Within r2SCAN, In$_{2}$Ga$_{4}$SbP$_{5}$ (Cm, No. 8) is found to have a mean interatomic distance between phosphorus and its 4 nearest neighbouring atoms of 2.444 Å and a mean interatomic distance between antimony and its 4 nearest neighbouring atoms of 2.651 Å.
MgCdSi$_{2}$Sb$_{2}$P$_{2}$ (C2, No. 5) was studied in r2SCAN, where its mean interatomic distance between phosphorus and its 4 nearest neighbouring atoms equals 2.455 Å and its mean interatomic distance between antimony and its 4 nearest neighbouring atoms equals 2.662 Å.
Within HSE06, Ga3AlP3N (Pm) is found to have a mean interatomic distance between phosphorus and its 4 nearest neighbouring atoms of 2.338 Å and a mean interatomic distance between nitrogen and its 4 nearest neighbouring atoms of 2.037 Å.
Al$_{5}$N$_{2}$SbP$_{2}$ (Cm, No. 8) was studied in r2SCAN, where its mean interatomic distance between phosphorus and its 4 nearest neighbouring atoms equals 2.350 Å and its mean interatomic distance between antimony and its 4 nearest neighbouring atoms equals 2.616 Å.
Ga3AlPN3 (Pm) was studied in HSE06, where its mean interatomic distance between phosphorus and its 4 nearest neighbouring atoms equals 2.238 Å and its mean interatomic distance between nitrogen and its 4 nearest neighbouring atoms equals 1.986 Å.
In$_{2}$Ga$_{2}$AlAs$_{2}$P$_{3}$ (Cm, No. 8) was studied in r2SCAN, where its mean interatomic distance between phosphorus and its 4 nearest neighbouring atoms equals 2.451 Å and its mean interatomic distance between arsenic and its 4 nearest neighbouring atoms equals 2.517 Å.
Within r2SCAN, In4P2NSb (Pmm2) is found to have a mean interatomic distance between phosphorus and its 4 nearest neighbouring atoms of 2.560 Å.
Within r2SCAN, Mg$_{4}$AsPN$_{6}$ (Cm, No. 8) is found to have a mean interatomic distance between phosphorus and its 4 nearest neighbouring atoms of 1.658 Å and a mean interatomic distance between arsenic and its 4 nearest neighbouring atoms of 1.798 Å.
In2Ga4Sb5P (Cm) was studied in r2SCAN, where its mean interatomic distance between phosphorus and its 4 nearest neighbouring atoms equals 2.499 Å and its mean interatomic distance between antimony and its 4 nearest neighbouring atoms equals 2.707 Å.
Pt$_{2}$Cu$_{2}$AsPS$_{4}$ (Cm, No. 8) was studied in r2SCAN, where its mean interatomic distance between phosphorus and its 4 nearest neighbouring atoms equals 2.326 Å and its mean interatomic distance between arsenic and its 4 nearest neighbouring atoms equals 2.397 Å.
Zn2Sn2P3As (C2) was studied in PBEsol, where its mean interatomic distance between phosphorus and its 4 nearest neighbouring atoms equals 2.443 Å.
Within r2SCAN, In$_{3}$GaP$_{2}$Sb$_{2}$ (Cm, No. 8) is found to have a mean interatomic distance between phosphorus and its 4 nearest neighbouring atoms of 2.581 Å.